{"compound": "NdNi2Sb2", "space_group": "Pnma, no. 62", "method": "r2SCAN meta-GGA", "ρ [g/cc]": 8.48, "decomposition energy ΔE_d (compound minus competing phases) [meV/atom]": -2, "DOS(E_F) [per eV per atom]": 0.36}
{"compound": "Ba4Ca2Al9", "space_group": "R3m, no. 160", "method": "r2SCAN meta-GGA", "net magnetic moment μ [Bohr magnetons per atom]": 0.00}
{"compound": "Th2ZnAs2O2", "space_group": "P-4m2, no. 115", "method": "r2SCAN meta-GGA", "net magnetic moment μ [Bohr magnetons per atom]": 0.00}
{"compound": "KIO3", "space_group": "R3c, no. 161", "method": "r2SCAN meta-GGA", "ρ [g/cc]": 4.01, "decomposition energy ΔE_d (compound minus competing phases) [meV/atom]": -91, "cohesive energy of the solid [eV atom⁻¹]": 3.13, "experiment": "KIO3 (triclinic, P1): density 3.89 g/cm³"}
{"compound": "1e15 cm⁻³ doped AlGaAs2 of thickness 1.4 µm", "method": "VASP (PBE)", "V_BR [V]": 44.1, "log₁₀ tunnelling current density at breakdown [A/cm²]": -9.78, "threshold energy for electron-initiated impact ionization [eV]": 2.54}
{"compound": "(101)-oriented SrPdBi surface", "space_group": "Pnma, no. 62", "method": "r2SCAN+rVV10", "vacuum work function [eV]": 2.80}
{"compound": "YAuSe2", "space_group": "Pnma, no. 62", "method": "r2SCAN+rVV10", "formation energy from the elements [eV atom⁻¹]": -1.31}
{"compound": "(10-12)-oriented ZrBeSi surface", "space_group": "P6_3/mmc, no. 194", "method": "PET-MAD, on a structure that it relaxed and DFT didn't", "MLIP adsorption energy E_ads of N at the MLIP-relaxed geometry [eV]": -2.34}